Calculated properties

BPSe4 (I222) by rev-vdW-DF2 -> density 4.00 g/cm³, energy above competing phases 134 meV/atom
Pt₃Bi₂ (R-3m) by r2SCAN+rVV10 -> density 15.77 g/cm³, energy above competing phases 39 meV/atom, cohesive energy 4.87 eV/atom, states at Fermi level 0.38 per eV per atom
Hf₂GeN₂I₄ (Amm2) by r2SCAN+D4 -> density 6.38 g/cm³, energy above competing phases 60 meV/atom
Sr2Pd3Pt (R-3m) by r²SCAN -> density 9.49 g/cm³, energy above competing phases -2 meV/atom, cohesive energy 4.33 eV/atom, states at Fermi level 0.48 per eV per atom
CaCuSi (P6₃/mmc) by DFT-LDA -> density 3.85 g/cm³, states at Fermi level 0.87 per eV per atom
Hg₂AlSBr₂ (P-1) by r2SCAN+rVV10 -> density 6.18 g/cm³, energy above competing phases -6 meV/atom, cohesive energy 2.68 eV/atom
infinite-layer CaCuO₂ by rev-vdW-DF2 -> density 4.80 g/cm³, energy above competing phases 17 meV/atom, states at Fermi level 0.17 per eV per atom
ZrOs (Pm-3m) by r²SCAN -> density 13.33 g/cm³, energy above competing phases -114 meV/atom, cohesive energy 7.53 eV/atom, states at Fermi level 0.18 per eV per atom
delafossite copper indium oxide (R-3m) by r²SCAN -> density 6.38 g/cm³
In₂HSe₃I (Cm) by r2SCAN+rVV10 -> density 4.94 g/cm³, energy above competing phases 94 meV/atom, cohesive energy 2.89 eV/atom
Ca₂GaSn (Amm2) by r²SCAN -> density 3.93 g/cm³, energy above competing phases 17 meV/atom, cohesive energy 3.25 eV/atom, states at Fermi level 0.27 per eV per atom
CaMg5SbAs3 (P3m1) by r²SCAN -> density 3.59 g/cm³, energy above competing phases 42 meV/atom, cohesive energy 3.04 eV/atom
TmPS (Pnma) by r²SCAN -> density 6.75 g/cm³, energy above competing phases -34 meV/atom
MgAg₆Sn (Fm-3m) by r²SCAN -> density 9.05 g/cm³, energy above competing phases 44 meV/atom, cohesive energy 2.79 eV/atom, states at Fermi level 0.31 per eV per atom
rubidium germanium trichloride (RbGeCl₃) (R3m) by r2SCAN+rVV10 -> density 2.98 g/cm³, energy above competing phases 36 meV/atom, cohesive energy 3.29 eV/atom
NbS₂ICl (Cm) by r2SCAN+rVV10 -> density 4.12 g/cm³, energy above competing phases 28 meV/atom, cohesive energy 4.14 eV/atom